First-principles data

With r2SCAN, we obtain for the C–Sn complex (C_i–Sn_C) in C (space group Fd-3m) (charge -2, Cs symmetry, local vibrational mode: the 2nd highest of 6 found about its light atoms) (remark: the defect has a further local mode, which wasn't calculated) a share of the mode's kinetic energy (on the defect's C) of 0.58, a share of the mode's kinetic energy (on a C 1.38 Å from the defect's C) of 0.20, a share of the mode's kinetic energy (on a C 1.37 Å from the defect's C) of 0.16, a share of the mode's kinetic energy (on a C 1.32 Å from the defect's C) of 0.03 and an angle of the motion from a ⟨111⟩ direction (for the defect's C) of 12 degrees.

Calculations on the Sr–N complex (Sr_La–N_O) in hexagonal La2O3 (space group P-3m1) (charge +3, at a 4-fold site of O, C1 but nearly Cs symmetry, local vibrational mode: the 2nd highest of 3, an asymmetric O-N-O stretch) with r2SCAN yield a share of the mode's kinetic energy (on the defect's N) of 0.63, a share of the mode's kinetic energy (on an O 1.37 Å from the defect's N) of 0.22, a share of the mode's kinetic energy (on an O 1.36 Å from the defect's N) of 0.14 and an angle of the motion from the c axis (for the defect's N) of 82 degrees.

With r2SCAN, we obtain for the Be–Zn complex (Be_i–Zn_Ga) in Ga1 N1 (charge +1, Cs symmetry, local vibrational mode: the 2nd highest of 7) (remark: may lie within the host's longitudinal optical band) a share of the mode's kinetic energy (on the defect's Be) of 0.36, a share of the mode's kinetic energy (on an N 1.65 Å from the defect's Be, the higher in share of 2 such) of 0.20, a share of the mode's kinetic energy (on an N 1.65 Å from the defect's Be, the lower in share of 2 such) of 0.20 and an angle of the motion from the c axis (for the defect's Be) of 88 degrees.

Calculations on Ag on Zn's site next to N on O's site in wurtzite ZnO (space group P63mc) (charge +2, C1 but nearly Cs symmetry, local vibrational mode: the only one, mainly a stretch of O-N) with r2SCAN yield a share of the mode's kinetic energy (on the defect's N) of 0.54, a share of the mode's kinetic energy (on an O 1.27 Å from the defect's N) of 0.46 and an angle of the motion from the c axis (for the defect's N) of 68 degrees.

With r2SCAN, we obtain for the S–Be complex (S_N–Be_Al) in Al1 N1 (charge +1, Cs symmetry, local vibrational mode: the only one) (remark: may lie within the host's longitudinal optical band) a share of the mode's kinetic energy (on the defect's Be) of 0.58, a share of the mode's kinetic energy (on an N 1.63 Å from the defect's Be, the higher in share of 2 such) of 0.15, a share of the mode's kinetic energy (on an N 1.63 Å from the defect's Be, the lower in share of 2 such) of 0.15 and an angle of the motion from the c axis (for the defect's Be) of 90 degrees.

With r2SCAN, we obtain for C on Si's site next to P on Si's site in 3C-SiC (space group F-43m) (3C polytype, charge +1, Cs symmetry, local vibrational mode: the 2nd highest of 6, mostly of atoms other than the defect's C and P, in a phonon gap) a share of the mode's kinetic energy (on a C 1.81 Å from the defect's P, the higher in share of 2 such) of 0.17, a share of the mode's kinetic energy (on a C 1.67 Å from the defect's C) of 0.16, a share of the mode's kinetic energy (on a C 1.69 Å from the defect's C) of 0.10, a share of the mode's kinetic energy (on a nearby C) of 0.10, a share of the mode's kinetic energy (on a C 1.81 Å from the defect's P, the lower in share of 2 such) of 0.06 and a share of the mode's kinetic energy (on the defect's C) of 0.04.

With r2SCAN, we obtain for Si on Hf's site next to Si on Hf's site in HfSiO4 (space group I41/amd) (charge +3, C1 symmetry, local vibrational mode: the 4th highest of 4 found about its light atoms, in a phonon gap) (remark: further local modes may be missing; may lie within the host's longitudinal optical band) a share of the mode's kinetic energy (on a nearby Si) of 0.24, a share of the mode's kinetic energy (on one of the defect's two Si) of 0.21, a share of the mode's kinetic energy (on an O 1.61 Å from the defect's Si) of 0.16, a share of the mode's kinetic energy (on an O 1.72 Å from the defect's Si) of 0.07, a share of the mode's kinetic energy (on an O 1.64 Å from the defect's Si) of 0.04 and a share of the mode's kinetic energy (on an O 1.60 Å from the defect's Si) of 0.03.

With r2SCAN, we obtain for the H–N complex (H_i–N_P) in Ga1 P1 (charge -1, C2v symmetry, local vibrational mode: the 3rd highest of 6, a bend or wag of H across its bonds to Ga and Ga) (remark: the cell may be too small) a share of the mode's kinetic energy (on the defect's H) of 0.96 and an angle of the motion from a ⟨110⟩ direction (for the defect's H) of 0 degrees.

Calculations on the S–Al complex (S_O–Al_Hf) in monoclinic HfO2 (space group P2_1/c) (charge +3, at a 3-fold site of O, C1 symmetry, local vibrational mode: the highest of 2, mainly a stretch of O-S) with r2SCAN yield a share of the mode's kinetic energy (on an O 1.56 Å from the defect's S) of 0.67 and a share of the mode's kinetic energy (on the defect's S) of 0.27.

Calculations on a native P interstitial (P_i) in In1 P1 (charge +1, Cs symmetry, local vibrational mode: the highest of 7 found about its light atoms) with r2SCAN yield a share of the mode's kinetic energy (on the defect's P) of 0.52, a share of the mode's kinetic energy (on a P 2.23 Å from the defect's P, the higher in share of 2 such) of 0.24, a share of the mode's kinetic energy (on a P 2.23 Å from the defect's P, the lower in share of 2 such) of 0.23 and an angle of the motion from a ⟨110⟩ direction (for the defect's P) of 0 degrees.

Calculations on the Ti–O complex (Ti_Mo–O_S) in 2H-MoS2 (2H polytype, at the measured lattice, charge 0, Cs symmetry, local vibrational mode: the highest of 4) with r2SCAN yield a share of the mode's kinetic energy (on the defect's O) of 0.83, a share of the mode's kinetic energy (on a nearby S) of 0.06, a share of the mode's kinetic energy (on a Mo 2.04 Å from the defect's O, the higher in share of 2 such) of 0.04, a share of the mode's kinetic energy (on a Mo 2.04 Å from the defect's O, the lower in share of 2 such) of 0.04, a share of the mode's kinetic energy (on a Ti 1.99 Å from the defect's O) of 0.03 and an angle of the motion from the c axis (for the defect's O) of 14 degrees.

With r2SCAN, we obtain for the vacancy–O complex (V_W–O_Se) in 2H-WSe2 (space group P6_3/mmc) (2H polytype, at the measured lattice, charge -2, C1 but nearly Cs symmetry, local vibrational mode: the highest of 3) (remark: the ground state's spin is unsure) a share of the mode's kinetic energy (on the defect's O) of 0.93, a share of the mode's kinetic energy (on a W 1.94 Å from the defect's O) of 0.04, a share of the mode's kinetic energy (on a W 1.96 Å from the defect's O) of 0.03 and an angle of the motion from the c axis (for the defect's O) of 35 degrees.